Calculated properties

formula	symmetry	case	functional	electron work function [eV]
La6Sn3O2(101) slab	Cmmm	-	DFT-r2SCAN	2.83
Li4Pd3Ga(001) slab	Immm	-	DFT-r2SCAN	2.54
Mn3Al10(10-12) slab	P63/mmc	-	DFT-r2SCAN	4.18
Cu8Au2Si	C2/m	(112) surface	DFT-r2SCAN	4.92
ZrPd2Cu(012) slab	Pmmn	-	DFT-r2SCAN	4.57
Mn2In2Ge	P-3m1	(101) surface	DFT-r2SCAN	4.15
orthorhombic LaTiO3	Pnma	(100) surface	r2SCAN+rVV10	2.89
Pr2InGe2	P4/mbm	(110) surface	DFT-r2SCAN	3.35
Ni5Pd2	Ibam	(110) surface	DFT-r2SCAN	4.69
LaRh5Si2(001) slab	Immm	-	DFT-r2SCAN	3.22
Y2Mo3Si4(100) slab	P21/c	-	DFT-r2SCAN	4.12
A15 Nb3Os(110) slab	Pm-3n	-	DFT-r2SCAN	3.92